Simulation summary

vdW-DF2 predicts that PdSeSnTe3 (P3m1, trigonal) (biaxially strained by -0.75% in the (0001) plane) has a density of states within about 0.2 eV of the Fermi level of 0.444 states/eV per atom. PBEsol gives monoclinic Cu2S3Si (at 10 GPa) a mean electron effective mass of 0.48 electron masses. SevenNet-l3i5 (machine-learned potential) gives La2Ni4PdSi3 (lanthanum nickel palladium silicide) (P-4m2, tetragonal) (remark: without LO-TO splitting) a highest zone-center phonon frequency of 332 cm⁻¹. r2SCAN0 predicts that AlAs6BGa4 (P3m1, trigonal) (biaxially strained by -1% in the (11-20) plane) has a computed band gap of 1.5 eV.